Simulation summary

| Formula | System | Method | Remark | Shortest Si–O bond length [Å] | Length of the longest silicon–oxygen bond [Å] | r(Si_surf–Cl_ads) [Å] |
|---|---|---|---|---|---|---|
| amorphous SiO$_{2}$ with 4.1 F atoms/nm² | surface Si atom (bonded to 3 O, and to Cl of the adsorbate; 3.4 Å below the adsorbate-free surface's top heavy atom) beside reacted BCl3 (split into BCl2 (on O) and Cl (on Si)), θ = 0.69 nm⁻² | r2SCAN+rVV10 | one small patch, and a learned potential made the glass; the surface is metastable, as it has a lower form; other products may be lower | 1.61 | 1.62 | 2.03 |